DFT results

HSE06 + spin-orbit coupling gives Sr4AsNTe (space group Cmcm) a S_a (undoped, 600 K) of -229 μV/K, a S_a (undoped, 900 K) of -151 μV/K, a thermoelectric power of the undoped crystal parallel to the b axis at 600 K of -380 μV/K, a thermoelectric power of the undoped crystal parallel to the b axis at 900 K of -332 μV/K, an intrinsic c-axis thermopower at 600 K of -236 μV/K and an intrinsic c-axis thermopower at 900 K of -146 μV/K.
r2SCAN gives Tb2Mg (space group I4/mmm) a local magnetic moment on Tb excluding 4f moments of 0.21 μB.
r²SCAN + spin-orbit coupling gives electrons in AgAlTeSe (space group Cc) a Seebeck coefficient at 600 K and a carrier concentration of 1e+18 cm⁻³ of -344 μV/K, a Seebeck coefficient at 600 K and a carrier concentration of 1e+19 cm⁻³ of -162 μV/K and a Seebeck coefficient at 600 K and a carrier concentration of 1e+20 cm⁻³ of -51 μV/K.
r2SCAN predicts that ordered chalcopyrite zinc tin diphosphide has a mean polar LO phonon energy of 42 meV.